Simulation summary

[PBE] HfSSe, 2D sheet: electron affinity = 4.94 eV
[r²SCAN+D3(BJ)] ScInTe3 [P3m1]: hole mass (harmonic mean over directions) = 0.630 m_e
[PBE] V6GeSi [Pm-3], uniaxial strain ε = -1.2% along [001]: calculated band gap = 0.00 eV
[rigid-ion Morse (force field)] ZrTi3O8 [P1], (001) biaxial strain, ε = -0.5% (remark: doubtful): volume = 12.1 Å³/atom
[LDA] SnGe2SiO8 [Cmm2]: mean electron mass = 0.28 m_e
[HSE03] BiSb3Se3Te3 [R3m], at 1.5 GPa (remark: doubtful: the gap is so narrow that the bands may be crossed or inverted): calculated band gap = 0.11 eV
[GLLB-SC] Ge3Si3N8 [R3]: mean electron mass = 0.33 m_e
[vdW-DF-cx] RuCo [R-3m] (remark: not the ground state): net moment = 0.19 μB/atom